Calculated properties

Compound & Symmetry & Case & Theory & Remark & Transition level above valence band (+3/-1) [eV] & Transition level below conduction band (+3/-1) [eV] \\
\hline
tantalum(V) nitride & Cmcm, orthorhombic & Zr dopant on a Ta site, at the 4c position, 6 × N at ⟨d⟩ = 2.08 Å & HSE06 & less sure for a partly filled d or f shell & 0.78 & 1.49 \\